First-principles data

1. V6MnSn [Pm-3], double counting: fixed, bands: r2scan, kelvin: 600: r2SCAN+DMFT at 600 K with a fixed double counting, paramagnetic gap in the paramagnetic DMFT spectral function 0.0 eV, DMFT quasiparticle mass enhancement m*/mb 1.27, long-time local moment from DMFT 0.27 Bohr magnetons, equal-time local moment from DMFT 2.08 Bohr magnetons
2. Mg₁₇Ni₈Al₈SiO₁₇ [P4/mmm], double counting: following, bands: pbesol, kelvin: 600: PBEsol+DMFT at 600 K, paramagnetic gap in the paramagnetic DMFT spectral function 0.0 eV, DMFT quasiparticle mass enhancement m*/mb 1.05, Sommerfeld parameter γ per f.u. in dynamical mean-field theory (DMFT) 12.3 mJ/(mol K²), largest long-lived local moment along one axis in paramagnetic DMFT 0.01 Bohr magnetons, maximum instantaneous local moment along a single axis (DMFT) 0.84 Bohr magnetons
3. MnCoB [Pmma], double counting: fixed, bands: r2scan, kelvin: 600: r2SCAN+DMFT at 600 K with a fixed double counting, paramagnetic gap in the paramagnetic DMFT spectral function 0.0 eV, equal-time local moment from DMFT 2.86 Bohr magnetons
4. Cr₂Nb₈O₇ [I4/mmm], double counting: following, bands: pbesol, kelvin: 600: PBEsol+DMFT at 600 K, paramagnetic gap in the paramagnetic DMFT spectral function 0.0 eV, DMFT quasiparticle mass enhancement m*/mb 1.17, Sommerfeld parameter γ per f.u. in dynamical mean-field theory (DMFT) 14.5 mJ/(mol K²), long-time local moment from DMFT 0.15 Bohr magnetons, equal-time local moment from DMFT 1.84 Bohr magnetons
5. Ti₁₀Mn₇C₂ [I4/mmm], double counting: fixed, bands: pbesol, kelvin: 600: PBEsol+DMFT at 600 K with a fixed double counting, paramagnetic gap in the paramagnetic DMFT spectral function 0.0 eV, DMFT quasiparticle mass enhancement m*/mb 1.74, Sommerfeld parameter γ per f.u. in dynamical mean-field theory (DMFT) 77.3 mJ/(mol K²), largest long-lived local moment along one axis in paramagnetic DMFT 1.27 Bohr magnetons, maximum instantaneous local moment along a single axis (DMFT) 2.36 Bohr magnetons
6. Rb₇Ag₈F₂₄ [Pm-3m], double counting: following, kelvin: 600: PBEsol+DMFT at 600 K, paramagnetic gap in the paramagnetic DMFT spectral function 0.0 eV, DMFT quasiparticle mass enhancement m*/mb 4.10, Sommerfeld parameter γ per f.u. in dynamical mean-field theory (DMFT) 99.6 mJ/(mol K²), largest long-lived local moment along one axis in paramagnetic DMFT 0.72 Bohr magnetons, maximum instantaneous local moment along a single axis (DMFT) 0.98 Bohr magnetons
7. Ti₇V₆N₁₂ [R-3], double counting: following, bands: pbesol, kelvin: 600: PBEsol+DMFT at 600 K, paramagnetic gap in the paramagnetic DMFT spectral function 0.0 eV, DMFT quasiparticle mass enhancement m*/mb 1.50, Sommerfeld parameter γ per f.u. in dynamical mean-field theory (DMFT) 27.5 mJ/(mol K²), largest long-lived local moment along one axis in paramagnetic DMFT 0.37 Bohr magnetons, maximum instantaneous local moment along a single axis (DMFT) 1.85 Bohr magnetons
8. CoPdGe [Cmcm], double counting: fixed, bands: pbesol, kelvin: 600: PBEsol+DMFT at 600 K with a fixed double counting, paramagnetic gap in the paramagnetic DMFT spectral function 0.0 eV, DMFT quasiparticle mass enhancement m*/mb 2.24, Sommerfeld parameter γ per f.u. in dynamical mean-field theory (DMFT) 21.4 mJ/(mol K²), largest long-lived local moment along one axis in paramagnetic DMFT 0.69 Bohr magnetons, maximum instantaneous local moment along a single axis (DMFT) 1.51 Bohr magnetons
9. Li2CrTi3N6 [Pm], double counting: following, bands: pbesol, kelvin: 600: PBEsol+DMFT at 600 K, paramagnetic gap in the paramagnetic DMFT spectral function 0.3 eV, largest long-lived local moment along one axis in paramagnetic DMFT 1.72 Bohr magnetons, maximum instantaneous local moment along a single axis (DMFT) 2.27 Bohr magnetons
10. FeRhAl2 [P4/mmm], double counting: fixed, bands: r2scan, kelvin: 600: r2SCAN+DMFT at 600 K with a fixed double counting, paramagnetic gap in the paramagnetic DMFT spectral function 0.0 eV, DMFT quasiparticle mass enhancement m*/mb 1.40, Sommerfeld parameter γ per f.u. in dynamical mean-field theory (DMFT) 6.7 mJ/(mol K²), largest long-lived local moment along one axis in paramagnetic DMFT 0.30 Bohr magnetons, maximum instantaneous local moment along a single axis (DMFT) 1.57 Bohr magnetons
11. Ni4Pd4Cu [I4mm]: r2SCAN+DMFT at 600 K with a fixed double counting, paramagnetic gap in the paramagnetic DMFT spectral function 0.0 eV, maximum instantaneous local moment along a single axis (DMFT) 1.05 Bohr magnetons, largest long-lived local moment along one axis in paramagnetic DMFT 0.70 Bohr magnetons
12. Hf₅Co₈Rh₂In₅ [I4/m], double counting: fixed, bands: r2scan, kelvin: 600: r2SCAN+DMFT at 600 K with a fixed double counting, paramagnetic gap in the paramagnetic DMFT spectral function 0.0 eV, largest long-lived local moment along one axis in paramagnetic DMFT 0.49 Bohr magnetons, maximum instantaneous local moment along a single axis (DMFT) 1.44 Bohr magnetons